Simulation summary

GGA-PBEsol gives anatase-type ZrO2 (I41/amd) (temperature: 300) a phonon thermal conductivity κ_ph in the best heat-conducting direction at room temperature (Boltzmann transport, PBEsol functional) of 12.87 W m⁻¹ K⁻¹, a phonon thermal conductivity κ_ph in the direction of poorest heat conduction at room temperature calculated with PBEsol of 5.60 W m⁻¹ K⁻¹, a lattice thermal conductivity anisotropy κ_max/κ_min at room temperature (PBEsol, BTE) of 2.28, an orientation-averaged κ_ph at room temperature with all elements monoisotopic, from PBEsol Boltzmann transport of 10.55 W m⁻¹ K⁻¹, a mean frequency-normalised phonon broadening at room temperature from Boltzmann transport with the PBEsol functional of 2.6 % and a phonon mean free path at 50% cumulative lattice thermal conductivity at room temperature (BTE, PBEsol) of 16.0 nm.